Calculated properties

MnRuAs in Pnma, #62 was studied in r²SCAN, where its crystal density equals 8.52 g/cm3, its formation energy with respect to competing phases equals 23 meV per atom, its E_coh equals 4.50 eV per atom and its total density of states (TDOS) at EF equals 0.12 per eV per atom.
Within r2SCAN+rVV10, NaCuS in P6₃/mmc, #194 is found to have a crystal density of 3.79 g/cm3, a formation energy with respect to competing phases of 16 meV per atom and an E_coh of 3.57 eV per atom.